C₄H₁₂Cl₂PtS₂ (space group No. 14), under an applied pressure of 1.5 GPa by SCAN (remark: doubtful) -> electron band mass 1.51 m0
C₂H₁₂Al₂N₂ (space group No. 14) by MVS -> electron band mass 0.97 m0
Rb₂CuBr₇ (space group No. 139) by M06-SX -> electron band mass 0.41 m0
Au₂MgGeS₄ (space group No. 31) by DFT-r2SCAN (remark: doubtful) -> electron band mass 0.60 m0
Al6AsP5 (space group Cm), -1% uniaxial strain along [001] by DFT-r2SCAN -> electron band mass 0.32 m0
Zr2HfS2Se4 (space group P3m1) by MS-PBEl -> electron band mass 0.52 m0
Cs₂Hg₂Te₃ (space group No. 12) by WC (remark: doubtful) -> electron band mass 0.14 m0
Cs2TlCl5 (space group I4mm), +1.5% uniaxial strain along [110] by WC -> electron band mass 0.74 m0
CI₃F (space group No. 62), under an applied pressure of 6 GPa by r²SCAN+D3(BJ) (remark: doubtful) -> electron band mass 1.12 m0
Pb3MoO6 (space group C2/m), -3% biaxial strain in the (001) plane by DFT-PBEsol -> electron band mass 0.61 m0
HfSn2SSe5 (space group P3m1) by r²SCAN+rVV10 -> electron band mass 0.40 m0
Al₄B₂N₄AsP (space group No. 8), at the lattice parameters of Ga₄B₂N₄AsP by mBEEF -> electron band mass 0.34 m0